DFT results

Formula	Case	Theory	Restoring force on H at 50.95 fs [eV/Å]
(100) silicon substrate, originally bare with buckled dimers in a p(2×2) pattern, that has taken up 6.8 × 10¹⁴ HCl/cm²	recoil ejection of H from the surface, single trajectory, H bonded to 1 surface Si atom and 1.87 Å lower than the highest atom, given 3.861 eV of kinetic energy along the outward normal, 1.18 nm² supercell, T = 0 K	r²SCAN molecular dynamics	0.01